PBE+D3(BJ) predicts that a neutral Se vacancy (site 5 of 6) in SnPt3S2Se6 in P3m1 (36-atom cell, from the pure elements) (remark: doubtful: it relaxed to a cell whose proportions differ from the given one's by over 8%) has a formation energy of 2.08 eV.
DFT-PBEsol gives the (001) surface of monoclinic GaInO3 in C2/m (11.8 Å slab) an electron affinity (EA) of 5.99 eV.
DFT-r2SCAN gives a neutral Cd-on-Zn antisite in CdZnS2 in P-4m2 (32-atom cell) a mean outward displacement of first-shell atoms from the defect site of 0.173 Å and a maximum displacement of a host atom from its unrelaxed position of 0.173 Å.
PBEsol+D3(BJ) predicts that a two-dimensional crystal of Bi2S2Se in Pm (thickness of 2 layers) has a calculated minimum direct band gap of 0.589 eV.